amorphous phase of InGaZnO₄ (270 K/ps quench), Zn atom (with a share of the trapped electrons; neighbours O at 1.97, 2.26, 2.29 and 2.47 Å; nearest metal In at 2.60 Å; 1.82 Å from the defect) at an O vacancy (charge 0; the missing O was bonded to 2 In, 1 Ga and 1 Zn; nearest metals Zn at 1.8 Å, In at 1.9 Å, In at 2.7 Å, Ga at 3.3 Å and Ga at 3.5 Å)
functional: r²SCAN ΔSCF
remark: not checked against measurements; a learned potential made the glass; includes a lasting rearrangement of the glass
zinc 2p core-level binding energy minus its mean value in the film without defects: 0.26 eV